Relaxed structures from a DFT study of interstitial H in amorphous In-Sn oxide (In:Sn = 5:1)

They can include metastable forms and reference structures, such as a clean host or a free molecule. Learned potentials proposed many of the starting structures, and made any amorphous part.

A periodic cell (HIn50O95Sn10, charge -1), relaxed in HSE06:
156
Lattice="12.6309 0 0 0 12.6309 0 0 0 12.6309" pbc="T T T"
O 5.026 3.627 0.02
O 0.077 1.416 0.103
In 8.292 1.722 0.104
In 9.927 11.413 0.117
O 4.155 11.805 0.181
O 8.166 10.283 0.33
O 6.585 0.587 0.561
In 6.2 11.106 0.587
O 3.096 1.966 0.732
O 1.646 4.18 0.749
O 2.851 8.76 0.981
O 11.758 11.282 0.988
In 8.209 8.266 1.131
O 6.093 8.476 1.089
O 7.915 3.49 1.165
O 10.317 8.392 1.173
O 7.522 6.193 1.339
O 9.68 0.632 1.4
O 4.294 6.22 1.526
In 11.393 1.845 1.594
In 3.729 4.062 1.639
In 9.377 5.085 1.621
O 0.501 6.459 1.592
O 1.507 11.863 1.812
In 3.304 10.622 2.019
O 11.039 3.793 2.133
In 2.438 7.057 2.137
O 5.351 10.618 2.399
In 2.448 1.117 2.465
In 0.422 4.46 2.609
O 0.704 2.217 2.716
In 11.618 7.679 2.693
In 6.02 7.172 2.837
Sn 12.39 11.126 2.84
O 10.38 6.186 3.049
O 0.247 9.248 3.037
O 4.784 2.903 3.09
O 2.443 4.849 3.215
O 7.988 8.189 3.26
O 3.815 12.532 3.318
In 6.721 3.605 3.419
O 7.788 11.508 3.365
In 9.269 0.32 3.631
O 8.426 4.792 3.651
O 10.54 11.184 3.651
O 11.018 1.591 3.805
O 8.254 2.148 3.886
O 5.428 5.553 3.987
In 5.83 11.913 3.952
O 2.98 7.404 4.078
H 5.482 8.59 4.093
O 2.643 10.051 4.054
In 8.841 9.918 4.233
In 10.03 3.554 4.305
O 0.136 6.824 4.397
O 0.428 12.249 4.394
In 9.022 6.691 4.568
Sn 0.259 1.802 4.685
O 12.391 3.853 4.654
O 2.309 1.554 4.769
In 1.288 8.561 4.847
Sn 3.415 5.546 4.859
O 10.247 8.474 4.943
In 2.664 11.925 5
O 6.026 0.956 5.178
In 4.354 2.209 5.391
In 4.372 8.886 5.478
O 6.62 3.556 5.571
O 4.62 11.118 5.57
O 8.837 0.31 5.806
O 10.338 5.503 5.814
O 7.357 6.899 5.823
Sn 12.428 5.502 5.924
Sn 7.703 1.941 5.997
O 4.085 4.102 6.056
O 7.927 10.129 6.078
O 9.454 3.002 6.224
O 1.814 5.638 6.189
O 0.102 9.656 6.211
In 6.053 5.372 6.306
O 4.407 6.713 6.266
In 12.233 11.732 6.378
O 12.235 1.225 6.503
O 2.589 8.699 6.625
Sn 10.949 8.747 6.834
O 1.835 11.912 6.874
O 10.533 10.759 7.059
O 12.166 7.079 7.192
In 7.441 8.483 7.185
O 4.281 1.176 7.321
O 5.456 9.197 7.293
In 8.623 11.666 7.387
O 12.009 4.218 7.519
In 4.929 11.85 7.462
In 10.776 2.373 7.635
O 9.365 7.718 7.607
In 2.732 6.831 7.688
In 9.726 5.595 7.833
O 7.268 2.096 7.965
In 1.685 10.105 7.964
O 2.011 2.389 8.241
O 7.5 5.409 8.279
O 6.755 11.99 8.3
O 9.887 0.631 8.61
O 0.109 11.494 8.607
In 1.059 0.677 8.76
O 11.592 8.922 8.818
O 3.666 10.818 8.896
In 3.997 2.322 9.029
O 9.576 3.716 9.03
In 0.805 3.856 9.042
O 1.374 5.848 9.063
O 4.252 6.829 9.083
Sn 12.538 7.225 9.215
O 1.66 8.432 9.202
In 4.819 8.879 9.213
O 8.909 10.577 9.188
Sn 7.412 3.529 9.301
O 12.062 1.986 9.404
O 5.342 3.898 9.367
O 6.958 8.503 9.401
In 10.972 10.74 9.5
O 10.795 6.223 9.674
In 6.941 0.218 10.137
In 7.292 6.594 10.111
O 4.762 0.785 10.434
Sn 10.483 1.116 10.438
O 2.787 3.587 10.491
In 4.01 5.274 10.469
O 1.895 0.614 10.767
O 7.261 2.162 10.815
Sn 8.1 9.725 10.771
In 10.435 4.442 10.885
O 7.996 4.796 10.914
In 3.474 11.608 10.871
O 0.008 4.176 11.027
O 6.491 10.921 11.031
O 4.108 9.119 11.116
O 11.454 12.136 11.057
O 8.879 0.083 11.328
O 0.036 7.529 11.31
In 2.018 8.607 11.348
O 10.188 9.752 11.283
O 5.659 6.241 11.424
O 1.647 10.598 11.366
O 8.386 7.825 11.515
O 10.126 2.538 11.776
O 2.704 6.59 11.752
In 10.58 7.721 11.838
In 1.578 2.579 11.917
In 0.804 5.711 12.197
In 0.608 12.085 12.291
In 4.894 1.472 12.465
O 10.462 5.714 12.516
In 6.719 4.78 12.62
In 4.587 7.688 12.595

A periodic cell (HIn50O95Sn10, charge -1), relaxed in r2SCAN:
156
Lattice="12.6309 0 0 0 12.6309 0 0 0 12.6309" pbc="T T T"
O 0.091 1.388 0.132
In 5.018 1.667 0.115
In 8.348 1.723 0.123
In 9.944 11.416 0.135
O 4.141 11.706 0.306
O 8.18 10.304 0.355
O 6.653 0.535 0.554
O 3.058 1.975 0.659
O 1.605 4.184 0.749
In 6.186 11.037 0.679
O 2.818 8.8 0.982
O 11.777 11.206 0.987
O 7.958 3.532 1.092
In 8.207 8.289 1.147
O 6.091 8.584 1.094
O 10.316 8.428 1.196
O 9.716 0.625 1.425
O 7.482 6.23 1.357
In 3.692 4.186 1.504
O 4.29 6.308 1.543
In 11.414 1.866 1.62
In 9.377 5.114 1.619
O 0.488 6.485 1.607
O 1.496 11.87 1.829
In 3.32 10.633 2.052
O 11.044 3.814 2.156
In 2.407 7.129 2.154
O 5.122 2.87 2.288
In 2.438 1.134 2.408
O 5.363 10.619 2.547
In 0.427 4.503 2.643
In 11.596 7.719 2.735
O 0.723 2.229 2.752
In 6.007 7.173 2.856
Sn 12.392 11.131 2.854
O 10.382 6.198 3.067
O 0.286 9.25 3.067
O 2.488 4.78 3.222
O 7.971 8.213 3.275
O 3.789 12.584 3.315
In 6.684 3.636 3.41
O 7.774 11.56 3.368
In 9.277 0.346 3.648
O 8.413 4.821 3.613
O 10.547 11.2 3.693
O 11.022 1.606 3.839
O 8.23 2.163 3.876
O 5.382 5.484 3.941
In 5.826 12.039 3.994
O 2.983 7.39 4.101
H 5.483 8.552 4.105
O 2.679 10.028 4.097
In 10.019 3.594 4.312
In 8.809 9.952 4.256
O 0.158 6.795 4.386
O 0.45 12.26 4.413
In 8.987 6.704 4.578
Sn 0.267 1.813 4.719
O 12.404 3.857 4.675
O 2.315 1.573 4.891
Sn 3.446 5.518 4.866
In 1.29 8.541 4.89
O 10.245 8.489 4.921
In 2.659 11.93 5.005
O 5.888 1.122 5.221
In 4.351 8.918 5.457
O 6.747 3.692 5.557
O 4.627 11.172 5.577
O 8.759 0.325 5.809
O 10.334 5.504 5.786
O 7.295 6.955 5.81
In 4.132 2.086 5.927
Sn 12.439 5.498 5.934
Sn 7.672 1.997 5.992
O 4.148 4.088 6.103
O 7.868 10.185 6.095
O 9.468 3.005 6.236
O 1.837 5.597 6.202
O 0.098 9.657 6.22
O 4.419 6.717 6.275
In 6.067 5.384 6.441
In 12.214 11.723 6.378
O 12.26 1.221 6.545
O 2.593 8.698 6.659
Sn 10.935 8.751 6.834
O 1.845 11.918 6.897
O 10.496 10.765 7.031
O 12.173 7.087 7.183
In 7.433 8.522 7.203
O 5.414 9.289 7.324
In 8.613 11.716 7.435
O 11.977 4.24 7.54
In 4.995 11.632 7.547
In 10.783 2.361 7.647
O 9.354 7.693 7.585
O 4.267 0.97 7.661
In 2.746 6.807 7.715
In 9.753 5.557 7.824
O 7.245 2.101 7.962
In 1.681 10.108 8.019
O 2.084 2.427 8.141
O 7.502 5.401 8.266
O 6.781 12.004 8.415
O 9.928 0.591 8.614
O 0.093 11.505 8.598
In 1.131 0.678 8.658
O 11.595 8.933 8.816
O 9.577 3.677 9.046
In 0.833 3.844 9.03
O 3.639 10.779 8.977
O 1.359 5.847 9.067
O 4.286 6.776 9.102
Sn 12.535 7.229 9.22
O 1.677 8.412 9.229
O 8.917 10.501 9.157
In 3.961 2.247 9.292
Sn 7.404 3.517 9.319
In 4.787 8.832 9.255
O 12.113 1.981 9.393
O 5.334 3.875 9.358
O 6.945 8.514 9.386
In 10.971 10.759 9.506
O 10.773 6.234 9.68
In 7.336 6.615 10.095
In 6.885 0.221 10.282
Sn 10.525 1.126 10.444
O 2.703 3.612 10.459
In 4.069 5.229 10.565
O 1.932 0.651 10.697
O 4.792 0.809 10.689
Sn 8.091 9.743 10.784
O 7.27 2.199 10.873
In 10.421 4.453 10.899
O 8.031 4.819 10.913
O 12.616 4.17 11.024
In 3.516 11.632 10.958
O 6.446 10.882 11.079
O 11.472 12.137 11.083
O 4.09 9.14 11.151
O 8.896 0.083 11.321
O 0.031 7.552 11.32
O 10.197 9.773 11.291
O 1.643 10.617 11.329
O 5.717 6.338 11.427
In 2.006 8.614 11.388
O 8.395 7.838 11.531
O 10.18 2.536 11.812
O 2.705 6.577 11.787
In 1.531 2.575 11.882
In 10.584 7.749 11.852
In 0.766 5.72 12.202
O 4.877 3.851 12.335
In 0.619 12.067 12.303
O 10.506 5.737 12.537
In 6.709 4.81 12.612
In 4.602 7.731 12.604

A periodic cell (HIn50O95Sn10, charge -1), relaxed in HSE06:
156
Lattice="12.6309 0 0 0 12.6309 0 0 0 12.6309" pbc="T T T"
In 5.054 1.737 0.081
In 8.362 1.742 0.094
In 9.918 11.432 0.136
O 0.156 1.37 0.205
O 4.131 11.647 0.294
O 8.173 10.305 0.372
O 6.648 0.561 0.5
O 3.099 1.974 0.657
In 6.183 11.072 0.672
O 1.631 4.17 0.75
O 8.006 3.552 1.036
O 2.832 8.777 0.998
O 11.74 11.246 1.003
O 6.089 8.56 1.13
In 8.211 8.294 1.154
O 10.321 8.388 1.189
O 9.706 0.651 1.414
O 7.507 6.233 1.358
In 3.714 4.189 1.508
O 4.29 6.299 1.537
In 11.418 1.852 1.634
In 9.405 5.113 1.611
O 0.515 6.453 1.613
O 1.478 11.803 1.821
O 11.081 3.808 2.144
In 3.322 10.605 2.055
O 5.196 2.933 2.242
In 2.425 7.108 2.156
In 2.384 1.057 2.315
O 5.357 10.672 2.532
In 0.463 4.46 2.642
In 11.63 7.683 2.702
O 0.754 2.206 2.783
In 6.024 7.183 2.859
Sn 12.357 11.115 2.861
O 10.387 6.205 3.063
O 0.253 9.247 3.08
O 2.509 4.777 3.221
O 7.976 8.217 3.279
O 3.739 12.602 3.32
In 6.709 3.654 3.418
O 7.751 11.571 3.413
O 8.45 4.811 3.595
In 9.262 0.345 3.657
O 10.511 11.194 3.672
O 11.03 1.594 3.821
O 8.237 2.164 3.869
O 5.394 5.519 3.946
In 5.798 12.065 4.002
O 2.964 7.382 4.102
H 5.474 8.573 4.129
O 2.68 10.023 4.112
In 10.028 3.576 4.301
In 8.786 9.955 4.276
O 0.144 6.806 4.409
O 0.424 12.236 4.407
In 9.012 6.703 4.574
Sn 0.266 1.798 4.731
O 12.407 3.85 4.67
Sn 3.447 5.526 4.865
In 1.279 8.54 4.893
O 2.28 1.54 4.978
O 10.207 8.499 4.965
In 2.636 11.93 5.005
O 5.871 1.168 5.186
O 6.794 3.725 5.537
In 4.338 8.936 5.47
O 4.614 11.203 5.595
O 8.707 0.319 5.809
O 10.332 5.501 5.816
O 7.328 6.956 5.812
In 4.107 2.077 5.92
Sn 12.436 5.493 5.939
Sn 7.67 2.011 5.979
O 4.165 4.074 6.046
O 7.885 10.183 6.127
O 9.492 2.966 6.2
O 1.838 5.598 6.192
O 0.089 9.644 6.23
O 4.418 6.703 6.279
In 6.077 5.4 6.396
In 12.227 11.711 6.399
O 12.234 1.201 6.534
O 2.588 8.684 6.662
Sn 10.927 8.752 6.848
O 1.829 11.889 6.899
O 10.508 10.768 7.057
O 12.155 7.078 7.191
In 7.426 8.519 7.198
O 5.406 9.286 7.328
In 8.617 11.726 7.445
O 12.029 4.209 7.522
In 10.791 2.387 7.638
O 9.345 7.717 7.62
In 4.989 11.649 7.564
O 4.276 0.987 7.66
In 2.744 6.796 7.706
In 9.722 5.6 7.832
O 7.228 2.16 7.925
In 1.689 10.1 8.019
O 2.076 2.397 8.202
O 7.479 5.424 8.267
O 6.776 12.03 8.418
O 9.895 0.64 8.594
O 0.101 11.491 8.623
In 1.102 0.671 8.697
O 11.584 8.916 8.827
O 9.57 3.723 9.016
In 0.841 3.843 9.037
O 1.354 5.846 9.05
O 3.645 10.784 8.995
O 4.257 6.784 9.108
Sn 12.534 7.22 9.216
O 1.656 8.417 9.229
O 8.926 10.553 9.194
In 3.972 2.254 9.289
Sn 7.396 3.537 9.303
In 4.791 8.826 9.254
O 12.095 1.974 9.389
O 5.328 3.875 9.371
O 6.947 8.523 9.384
In 10.981 10.732 9.523
O 10.789 6.222 9.667
In 7.324 6.627 10.096
In 6.874 0.215 10.293
Sn 10.501 1.113 10.413
O 2.719 3.61 10.476
In 4.079 5.234 10.567
O 1.902 0.627 10.726
O 4.777 0.818 10.693
O 7.284 2.192 10.832
Sn 8.099 9.744 10.786
In 10.434 4.448 10.877
O 8.006 4.827 10.888
O 0.003 4.165 11.026
In 3.488 11.643 10.969
O 4.09 9.105 11.144
O 6.472 10.883 11.089
O 11.46 12.146 11.073
O 8.896 0.088 11.324
O 0.03 7.527 11.318
O 10.193 9.771 11.308
O 5.715 6.353 11.428
In 2.014 8.598 11.371
O 1.64 10.595 11.365
O 8.394 7.851 11.521
O 10.189 2.53 11.758
O 2.701 6.573 11.782
In 10.584 7.74 11.85
In 1.553 2.563 11.89
In 0.793 5.705 12.198
O 4.901 3.881 12.33
In 0.586 12.044 12.298
O 10.482 5.728 12.507
In 6.73 4.836 12.612
In 4.608 7.736 12.617
